We ran DFT (r2SCAN) on a vanadium substitutional on Ta in B-Ta2O5 and found that its QTAIM charge of the V atom with the defect in the 0 charge state is 2.37 e, its QTAIM charge of the V atom with the defect in the -1 charge state is 2.21 e, its QTAIM charge of the V atom with the defect in the -2 charge state is 2.01 e and its QTAIM charge of the V atom with the defect in the -3 charge state is 1.77 e.